Within vdW-DF-C09, WCo2Ni (space group P4/mmm) is found to have a volume of 11.4 Å³/atom. Cs2Ca2H2Cl3F (space group C2/m) was studied in TM (remark: doubtful: it includes the strain energy of another functional's geometry), where its energy relative to the Fmmm order equals -0.480 meV/atom. CaPt2ZnSi (space group P4/nmm) was studied in PBEsol, where its density of states within about 0.2 eV of the Fermi level equals 0.462 states/eV per atom, its elastic constant C11 equals 149.8 GPa, its elastic constant C12 equals 78.75 GPa, its elastic constant C13 equals 120.0 GPa, its elastic constant C33 equals 191.1 GPa and its elastic constant C44 equals 44.52 GPa. Within r2SCAN, Al4B2N4AsP (space group Cm) is found to have a mean electron mass of 0.32 m_e. BaPbHgO2Cl2 (space group Cm) was studied in MACE-MPA-0 (machine-learned potential), where its volume equals 24.9 Å³/atom. Within LDA, Xe (space group Im-3m) is found to have a volume of 51.3 Å³/atom. V11Co (space group Immm) (ε_[001] = +2.4%, uniaxial) was studied in r2SCAN, where its theoretical band gap equals 0.00 eV. CTe2 (space group Pbcn) (under 0.5 GPa) was studied in HSE06+D3, where its lattice constant a equals 6.422 Å, its lattice constant b equals 8.308 Å, its lattice constant c equals 7.804 Å, its density equals 4.263 g/cm³, its mean distance to the nearest neighbour equals 1.895 Å and its shortest distance from C to its first shell of neighbours equals 1.895 Å. Within PET-OMAD-S (machine-learned potential), Pb3ZnSe4 (space group R-3m) is found to have a bulk modulus of 53 GPa. Within r2SCAN+D4, BaLuP2O8 (space group P-3m1) (under biaxial strain of -2% in the (0001) plane) is found to have a volume of 15.2 Å³/atom. DyRu2BP (space group Cmcm) was studied in HSE06, where its net moment equals 1.00 μB/atom. Within HSE06+D3, Cd2Al2Se3Te2 (space group P-3m1) (-3% biaxial strain in the (0001) plane) is found to have a theoretical band gap of 1.62 eV. W2ZnC (space group R-3m) was studied in LDA (remark: doubtful: it includes the strain energy of another functional's geometry), where its energy of formation equals 0.17 eV/atom. Cs2PbTe2 (space group Ibam) (+1.2% biaxial strain in the (001) plane) was studied in r2SCAN, where its theoretical smallest direct gap equals 1.980 eV. Within r2SCAN, La3Pt3InGaSn (space group Pm) (under biaxial strain of -3% in the (100) plane) is found to have a longest distance from In to its first shell of neighbours of 3.411 Å and a strain normal to the (100) plane of 3.473 %. Within HSE06, ordered Al0.625Ga0.375N (space group C222) (ε_[100] = -0.75%, uniaxial) is found to have a lattice constant a of 5.757 Å, a lattice constant b of 8.249 Å, a lattice constant c of 5.797 Å, a density of 5.503 g/cm³, a mean distance to the nearest neighbour of 2.025 Å and a shortest distance from Ga to its first shell of neighbours of 2.038 Å.